First-principles data

Sr2FeGeO6 (Fm-3m) / r²SCAN+U / interband ε2 (3 eV) 3.4 / interband ε2 (5 eV) 0.67
PdCuAgAu (P4mm) / r²SCAN / interband ε2 (3 eV) 8.4 / interband ε2 (5 eV) 4.6
Y4Ru2In5 (P2/m) / r²SCAN / interband ε2 (0.5 eV) 108 / interband ε2 (0.75 eV) 63 / interband ε2 (1 eV) 38 / interband ε2 (1.25 eV) 26 / interband ε2 (1.5 eV) 22 / interband ε2 (2 eV) 15
Rh3Si7 (Im-3m) / r²SCAN / interband ε2 (0.5 eV) 14 / interband ε2 (0.75 eV) 8.5 / interband ε2 (1 eV) 7.9 / interband ε2 (1.25 eV) 11 / interband ε2 (1.5 eV) 9.1 / interband ε2 (2 eV) 15
TiGeSi (C2/c) / r²SCAN / interband ε2 (3 eV) 22 / interband ε2 (5 eV) 19
Sc4MgRh2Ga (R-3m) / r²SCAN / interband ε2 (3 eV) 12 / interband ε2 (5 eV) 9.5
Y2AuIn (Fm-3m) / r²SCAN / interband ε2 (3 eV) 12 / interband ε2 (5 eV) 7.4
YRhIn4Ga (P4/mmm) / r²SCAN / interband ε2 (3 eV) 13 / interband ε2 (5 eV) 6.6
La5AgTe4 (Immm) / r²SCAN+rVV10 / interband ε2 (0.5 eV) 51 / interband ε2 (0.75 eV) 41 / interband ε2 (1 eV) 23 / interband ε2 (1.25 eV) 12 / interband ε2 (1.5 eV) 6.5 / interband ε2 (2 eV) 3.9
Cu6InAl6 (Immm) / r²SCAN / interband ε2 (0.5 eV) 157 / interband ε2 (0.75 eV) 76 / interband ε2 (1 eV) 40 / interband ε2 (1.25 eV) 30 / interband ε2 (1.5 eV) 26 / interband ε2 (2 eV) 28
Mg2RhAg (P4/mmm) / r²SCAN / interband ε2 (3 eV) 13 / interband ε2 (5 eV) 2.7
Sc2Ni2Zn3 (C2/m) / r²SCAN / interband ε2 (0.5 eV) 70 / interband ε2 (0.75 eV) 61 / interband ε2 (1 eV) 39 / interband ε2 (1.25 eV) 28 / interband ε2 (1.5 eV) 26 / interband ε2 (2 eV) 17
Pd4Ag3Zn2 (C2/m) / r²SCAN / interband ε2 (0.5 eV) 39 / interband ε2 (0.75 eV) 23 / interband ε2 (1 eV) 16 / interband ε2 (1.25 eV) 14 / interband ε2 (1.5 eV) 14 / interband ε2 (2 eV) 14
Ti2ZnN (P6_3/mmc) / r²SCAN / interband ε2 (3 eV) 14 / interband ε2 (5 eV) 11
Ti3Si (Pmmn) / r²SCAN / interband ε2 (3 eV) 17 / interband ε2 (5 eV) 8.0
BaCu8P4 (I4/m) / r²SCAN / interband ε2 (0.5 eV) 26 / interband ε2 (0.75 eV) 9.2 / interband ε2 (1 eV) 7.9 / interband ε2 (1.25 eV) 12 / interband ε2 (1.5 eV) 13 / interband ε2 (2 eV) 10
Hf3AsP2 (P6_3/mmc) / r²SCAN / interband ε2 (3 eV) 8.5 / interband ε2 (5 eV) 10
Hf2Ru3Ga (P4/mmm) / r²SCAN / interband ε2 (0.5 eV) 17 / interband ε2 (0.75 eV) 6.1 / interband ε2 (1 eV) 7.2 / interband ε2 (1.25 eV) 12 / interband ε2 (1.5 eV) 14 / interband ε2 (2 eV) 17
BaGa2Bi2 (I4/mmm) / r²SCAN+rVV10 / interband ε2 (0.5 eV) 18 / interband ε2 (0.75 eV) 24 / interband ε2 (1 eV) 23 / interband ε2 (1.25 eV) 20 / interband ε2 (1.5 eV) 10 / interband ε2 (2 eV) 15
BaIrZnAl2 (P4/mmm) / r²SCAN / interband ε2 (0.5 eV) 4.2 / interband ε2 (0.75 eV) 5.6 / interband ε2 (1 eV) 5.9 / interband ε2 (1.25 eV) 6.0 / interband ε2 (1.5 eV) 8.6 / interband ε2 (2 eV) 12
V2Zn3 (I4/mmm) / r²SCAN / interband ε2 (3 eV) 21 / interband ε2 (5 eV) 7.4
SrRuRhGe2 (I-4m2) / r²SCAN / interband ε2 (3 eV) 12 / interband ε2 (5 eV) 7.6
Sc2OsZn (P4/mmm) / r²SCAN / interband ε2 (0.5 eV) 60 / interband ε2 (0.75 eV) 18 / interband ε2 (1 eV) 7.9 / interband ε2 (1.25 eV) 5.5 / interband ε2 (1.5 eV) 7.6 / interband ε2 (2 eV) 20
Y2Rh2Sn3 (C2/m) / r²SCAN / interband ε2 (0.5 eV) 33 / interband ε2 (0.75 eV) 29 / interband ε2 (1 eV) 28 / interband ε2 (1.25 eV) 29 / interband ε2 (1.5 eV) 24 / interband ε2 (2 eV) 18
Zr2AuO (Cmcm) / r²SCAN / interband ε2 (3 eV) 12 / interband ε2 (5 eV) 7.0
La2Rh3IrSi4 (P-4m2) / r²SCAN / interband ε2 (0.5 eV) 33 / interband ε2 (0.75 eV) 34 / interband ε2 (1 eV) 27 / interband ε2 (1.25 eV) 20 / interband ε2 (1.5 eV) 17 / interband ε2 (2 eV) 15
Mg5Rh6Si (Cmmm) / r²SCAN / interband ε2 (0.5 eV) 61 / interband ε2 (0.75 eV) 34 / interband ε2 (1 eV) 20 / interband ε2 (1.25 eV) 14 / interband ε2 (1.5 eV) 12 / interband ε2 (2 eV) 15
CaLa2YSb4 (P2/m) / r²SCAN+rVV10 / interband ε2 (3 eV) 9.1 / interband ε2 (5 eV) 8.5
Sc2HfZrO (P4/mmm) / r²SCAN / interband ε2 (0.5 eV) 89 / interband ε2 (0.75 eV) 43 / interband ε2 (1 eV) 30 / interband ε2 (1.25 eV) 24 / interband ε2 (1.5 eV) 27 / interband ε2 (2 eV) 18
TaNb2Zn (P4mm) / r²SCAN / interband ε2 (0.5 eV) 53 / interband ε2 (0.75 eV) 43 / interband ε2 (1 eV) 46 / interband ε2 (1.25 eV) 43 / interband ε2 (1.5 eV) 37 / interband ε2 (2 eV) 26
Sc7SiS5 (Cmcm) / r²SCAN / interband ε2 (0.5 eV) 77 / interband ε2 (0.75 eV) 38 / interband ε2 (1 eV) 24 / interband ε2 (1.25 eV) 18 / interband ε2 (1.5 eV) 15 / interband ε2 (2 eV) 7.0
Ca2CoCuN (P4/mmm) / r²SCAN / interband ε2 (0.5 eV) 32 / interband ε2 (0.75 eV) 15 / interband ε2 (1 eV) 16 / interband ε2 (1.25 eV) 18 / interband ε2 (1.5 eV) 15 / interband ε2 (2 eV) 13